Calculated properties

formula, system, method, remark, result
Si(001) surface covered with SiO2, "Si dangling bond (backed by three Si, a centre of the Pb family) near the interface, 0.9 Å into the Si from interface 1, total charge 0, reaction: Si• + H2 → Si-H + H", RPBE + transition-state theory with a kT/h prefactor, "one path at one site in one model; the released atom ends up bonded, not free; the same calculation in HSE06 missed its lab check", log10 of the zero-point-corrected forward rate per second (at 125 °C) 9.5; log10 of the zero-point-corrected forward rate per second (at 400 °C) 11.1
Si dangling bond with two Si and one O back bonds near the Si(001)/HfO2 interface, "0.4 Å into the Si from interface 1, the upper (001) face of Si against HfO2, total charge -1, reaction: Si-H + H in a bond of the channel → bare Si + H2", HSE06 + transition-state theory with a kT/h prefactor, one path at one site in one model; the bonds that change differ from those named; this method missed its lab check, log10 of the zero-point-corrected forward rate per second (at 125 °C) 0.6; log10 of the zero-point-corrected forward rate per second (at 400 °C) 5.8; log10 of the zero-point-corrected reverse rate per second (at 125 °C) 7.0; log10 of the zero-point-corrected reverse rate per second (at 400 °C) 9.7
"Si3≡C• dangling bond near the SiO2/4H-SiC polar-face interfaces, model 3", "0.8 Å into the 4H-SiC from interface 2, the C face, (000-1), of 4H-SiC against SiO2, total charge 0, reaction: C-H → bare C + H on a nearby anion", RPBE + transition-state theory with a kT/h prefactor, one path at one site in one model; the same calculation in HSE06 missed its lab check, log10 of the zero-point-corrected forward rate per second (at 125 °C) -23.2; log10 of the zero-point-corrected forward rate per second (at 400 °C) -8.2
non-defective Si-O bond near the SiO2-on-Si0.5Ge0.5(001) interface (Si0.5Ge0.5 strained to Si), "0.8 Å into the amorphous SiO2 from interface 1, total charge 0, reaction: Si-O + HF → Si-F + H-O", r2SCAN+rVV10 + transition-state theory with a kT/h prefactor, one path at one site in one model; an end point may not be fully relaxed; not checked against measurements, log10 of the zero-point-corrected forward rate per second (at 125 °C) -7.8; log10 of the zero-point-corrected forward rate per second (at 400 °C) 0.9; log10 of the zero-point-corrected reverse rate per second (at 125 °C) 8.9; log10 of the zero-point-corrected reverse rate per second (at 400 °C) 10.8
SiO2 on Si0.75Ge0.25(110) coherently strained to Si, "Si dangling bond (backed by three Si, a centre of the Pb family) near the interface, 0.7 Å into the Si0.75Ge0.25 from interface 2, total charge -1, reaction: Si-H → H in one of that atom's back bonds", HISS + transition-state theory with a kT/h prefactor, "one path at one site in one model; a carrier stays in the bands, so the reacting atoms have another charge; the same calculation in HSE06 missed its lab check", log10 of the zero-point-corrected forward rate per second (at 125 °C) -14.0; log10 of the zero-point-corrected forward rate per second (at 400 °C) -2.8
N DB with two Si back bonds near the Si3N4/Al0.25Ga0.75N interfaces on the polar faces, "2.4 Å into the amorphous Si3N4 from interface 2, the N face, (000-1), of Al0.25Ga0.75N against Si3N4, total charge 0, reaction: N-H + H′2 → N-H′ + HH′", r2SCAN+rVV10 + transition-state theory with a kT/h prefactor, "one path at one site in one model; an end point may not be fully relaxed; more than one step, with one saddle converged; not checked against measurements", log10 of the zero-point-corrected forward rate per second (at 125 °C) -1.7; log10 of the zero-point-corrected forward rate per second (at 400 °C) 4.5
an O vacancy near the interface of SiO2 on the polar faces of GaN, "6.1 Å into the amorphous SiO2 from interface 1, the Ga face, (0001), of GaN against SiO2, total charge 0, reaction: Si-Si + HF → Si-F + H-Si", r2SCAN+rVV10 + transition-state theory with a kT/h prefactor, one path at one site in one model; may include a change elsewhere in the stack; not checked against measurements, log10 of the zero-point-corrected forward rate per second (at 125 °C) 0.9; log10 of the zero-point-corrected forward rate per second (at 400 °C) 6.0; log10 of the zero-point-corrected reverse rate per second (at 125 °C) -35.8; log10 of the zero-point-corrected reverse rate per second (at 400 °C) -15.7
Si dangling bond with two Si and one O back bonds near the Si(001)/HfSiO4 interface, "0.7 Å into the Si from interface 1, the upper (001) face of Si against HfSiO4, total charge 0, reaction: Si-H → H in one of that atom's back bonds", HISS + transition-state theory with a kT/h prefactor, one path at one site in one model; the same calculation in HSE06 missed its lab check, log10 of the zero-point-corrected forward rate per second (at 125 °C) -15.1; log10 of the zero-point-corrected forward rate per second (at 400 °C) -3.4
vacant N site near the interface of SiO2 on both polar faces of Al0.25Ga0.75N, "0.7 Å into the Al0.25Ga0.75N from interface 2, the N face, (000-1), of Al0.25Ga0.75N against SiO2, total charge +2, reaction: H in the N vacancy → the vacancy + H on a nearby anion", HISS + transition-state theory with a kT/h prefactor, one path at one site in one model; may include a change elsewhere in the stack; not checked against measurements, log10 of the zero-point-corrected forward rate per second (at 125 °C) -7.7; log10 of the zero-point-corrected forward rate per second (at 400 °C) 1.0
regular O atom near the interface of amorphous SiO2 on rutile SnO2(101), "1.9 Å into the amorphous SiO2 from interface 1, total charge +1, reaction: O-H → H on another O, sought towards the channel's middle", HSE06 + transition-state theory with a kT/h prefactor, one path at one site in one model; a route with other bond changes is lower; not checked against measurements, log10 of the zero-point-corrected forward rate per second (at 125 °C) 0.8; log10 of the zero-point-corrected forward rate per second (at 400 °C) 6.0; log10 of the zero-point-corrected reverse rate per second (at 125 °C) 10.5; log10 of the zero-point-corrected reverse rate per second (at 400 °C) 11.7